First-principles data

| Crystal | Symmetry | System | Functional | Remark | Surface energy γ [J/m²] | observed |
|---|---|---|---|---|---|---|
| rhombohedral Ge₄Si₃C | R3m, no. 160 | (11-20) face, slab thickness = 3.7 Å | r2SCAN meta-GGA | - | 0.6 | - |
| rhombohedral NaCrSe₂ | R-3m, no. 166 | (11-20) face, slab thickness = 7.4 Å | DFT (PBEsol) | - | 0.7 | - |
| MgCd3Se2Te2 | P3m1 | (11-20) surface, 6.8 Å film | DFT (PBEsol) | doubtful: it includes the strain energy of another functional's geometry | 0.4 | - |
| Ni2Al5 | C2/m | (100) surface, 4.4 Å film | DFT (PBEsol) | - | 1.3 | - |
| tetragonal Ca₃H₂I₄ | I4/mmm, no. 139 | (100) face, slab thickness = 17.9 Å | DFT (PBEsol) | - | 0.1 | - |
| trigonal Ge₃C | P3m1, no. 156 | (11-20) face, slab thickness = 3.6 Å | DFT-LDA | doubtful: it includes the strain energy of another functional's geometry | 0.5 | - |
| orthorhombic NaLiC₂ | Imm2, no. 44 | (100) face, slab thickness = 6.1 Å | DFT (PBEsol) | doubtful: it includes the strain energy of another functional's geometry | 0.4 | - |
| epsilon-Au₃In | - | (100) face, slab thickness = 7.1 Å | DFT (PBEsol) | - | 0.8 | - |
| AlGa2PAs2 | Imm2 | (100) surface, 4.0 Å film | DFT (PBE) | - | 0.5 | - |
| monoclinic Nb₂S₅ | C2, no. 5 | (100) face, slab thickness = 19.5 Å | PET-OMat-S (machine-learned potential) | - | 0.1 | - |
| rhombohedral sodium lanthanum oxide | R-3m, no. 166 | (11-20) face, slab thickness = 5.5 Å | MACE-MPA-0 (machine-learned potential) | - | 1.1 | - |
| orthorhombic InGa₂P₃ | Cmc2₁, no. 36 | (110) face, slab thickness = 3.9 Å | r2SCAN meta-GGA | - | 0.6 | - |
| trigonal InSc₂N₃ | P-3m1, no. 164 | (10-10) face, slab thickness = 11.2 Å | PET-OMAD-S (machine-learned potential) | - | 2.9 | - |
| tetragonal NaAlSi | P4/nmm, no. 129 | (100) face, slab thickness = 12.3 Å | r2SCAN meta-GGA | doubtful: it includes the strain energy of another functional's geometry | 0.7 | - |
| Co2Sb | P4/nmm | (100) surface, 5.6 Å film | DFT (PBEsol) | - | 1.5 | - |
| orthorhombic Cu₃Al | Pmmn, no. 59 | (100) face, slab thickness = 8.5 Å | PET-MAD-S 1.6 (machine-learned potential) | - | 1.6 | - |
| cubic MgTiAgTl | F-43m, no. 216 | (110) face, slab thickness = 7.2 Å | DFT (PBE) | - | 0.8 | - |
| tetragonal Zr₂Ni | I4/mcm, no. 140 | (101) face, slab thickness = 8.0 Å | DFT (PBEsol) | - | 2.0 | - |
| In2GaAl3As6 | C2/m | (100) surface, 20.4 Å film | PET-OMat-S (machine-learned potential) | - | 0.4 | - |
| γ-stannous fluoride | - | (001) face, slab thickness = 6.1 Å | DFT-LDA | - | 0.5 | - |
| orthorhombic RhIrO₄ | Cmmm, no. 65 | (010) face, slab thickness = 9.7 Å | PW91 | doubtful: it includes the strain energy of another functional's geometry | 1.2 | - |
| PtNiGe2 | P21/m | (010) surface, 3.6 Å film | DFT (PBEsol) | - | 1.2 | - |
| In2O3 | Pbcn | (010) surface, 11.0 Å film | MACE-MPA-0 (machine-learned potential) | - | 1.3 | - |
| γ-titanium aluminide | P4/mmm, no. 123 | (110) face, slab thickness = 8.0 Å | DFT-LDA | - | 1.9 | - |
| rhombohedral GeSiCSn | R3m, no. 160 | (11-20) face, slab thickness = 3.7 Å | PET-MAD-S 1.6 (machine-learned potential) | - | 1.0 | - |
| VNbO4 | P-421m | (100) surface, 4.7 Å film | CHGNet 0.3.0 (machine-learned potential) | - | 0.7 | - |
| orthorhombic GaAlN₂ | Pmn2₁, no. 31 | (100) face, slab thickness = 6.3 Å | PET-OMat-S (machine-learned potential) | - | 1.9 | - |
| tetragonal Sr₂ZrTiO₆ | I4/m, no. 87 | (100) face, slab thickness = 11.2 Å | PBE+U | doubtful: it includes the strain energy of another functional's geometry | 1.0 | - |
| rhombohedral InGaN₂ | R3m, no. 160 | (11-20) face, slab thickness = 6.7 Å | PET-MAD-S 1.6 (machine-learned potential) | - | 1.5 | - |
| HfTiSi4 | Amm2 | (010) surface, 3.6 Å film | r2SCAN meta-GGA | doubtful: it includes the strain energy of another functional's geometry | 2.1 | - |
| tungsten | - | (111) face, slab thickness = 5.5 Å | DFT (PBE) | doubtful: it includes the strain energy of another functional's geometry | 3.6 | W (Im-3m): mean surface energy = 2.765 J/m² |
| copper | - | (111) face, slab thickness = 6.2 Å | DFT (PBE) | - | 1.3 | Cu (Fm-3m): mean surface energy = 1.65 J/m² (solid-vapour) |